Computed values

According to r2SCAN on HSE06 geometries, Pt on C's site in C [Fd-3m] (charge -2, spin 1, about C3v symmetry, nucleus: C with 4 C at 1.48 to 1.56 Å and 1 Pt at 2.52 Å, 2.52 Å from the atom with the most spin, mean of 3 alike) (remark: the ground state is unsure; in a test radical the isotropic part was over 25% off the all-electron value) has a ¹³C Fermi contact term a of 6.49 MHz and a dipolar ¹³C hyperfine coupling constant T (A∥ = a_iso + 2T) of 0.50 MHz. According to HSE06, a B–Ge defect pair (BC–GeSi) in 4H-silicon carbide (4H polytype, charge 0, spin 1/2, on the hexagonal site of Si and the quasi-cubic site of C, about C1 symmetry, nucleus: C with 4 Si at 1.89 to 1.90 Å, 3.04 Å from the atom with the most spin) has a ¹³C Fermi contact term a of 18.6 MHz, a dipolar ¹³C hyperfine coupling constant T (A∥ = a_iso + 2T) of 11.7 MHz, a site spin magnetisation (Voronoi-cell integration) of 0.106 electrons, a PAW-sphere s spin population of the atom of 0.005 electrons and an atomic p spin population ρ_p (PAW sphere) of 0.064 electrons.